| Compound | Case | Theory | Remark | Result |
|---|---|---|---|---|
| vacuum-separated Hf$_{0.5}$Zr$_{0.5}$O$_2$ (101) slab containing 8 cation planes and constructed from the non-centrosymmetric orthorhombic structure (space group Pca2_1) | polar axis c, Hf and Zr in alternate planes, in-plane lattice relaxed, with areas as cut, with 1 × (OH⁻ added on the positive face and H⁺ added on the negative face) per 37 Å² cell | HSE06 on r2SCAN+rVV10 geometries | this method missed its lab check; sensitive to the arrangement of H; the k-mesh can miss a band edge | ionisation energy (from the bulk band edge, polarization's positive face) 6.91 eV; ionisation energy (from the bulk band edge, polarization's negative face) 6.90 eV |
| free-standing ($\bar{1}$01) slab of monoclinic (P21/c) HfO$_2$ with 8 cation layers | surface cell: 1 × 2, adsorbates: none | one-shot HSE06 on r2SCAN+rVV10 orbitals and geometries | this method missed its lab check; the k-mesh can miss a band edge | ionisation energy (from the bulk band edge, mean of both faces) 7.77 eV |
| freestanding (100)-oriented tetragonal ZrO$_2$ (P42/nmc) thin film with a thickness of 8 cation layers | Miller indices referred to a 3.6 × 3.6 × 5.2 Å cell, 1 NH$_3$ adsorbed per 37 Å² surface cell on each side | one-shot HSE06 on r2SCAN+rVV10 orbitals and geometries | this method missed its lab check; it may have no barrier to the lower form; sensitive to the arrangement of H; only metastable; the k-mesh can miss a band edge | ionisation energy (from the bulk band edge, face with the higher vacuum level) 8.05 eV; ionisation energy (from the bulk band edge, face with the lower vacuum level) 7.11 eV |
| a free-standing (110) film of 3 cation layers cut from α-PbO2-type (Pbcn) GeO2 | indexed on a 4.3 × 5.3 × 4.8 Å cell, bare | one-shot HSE06 on r2SCAN+rVV10 orbitals and geometries | this method missed its lab check; the k-mesh can miss a band edge | ionisation energy (from the bulk band edge, mean of both faces) 9.11 eV |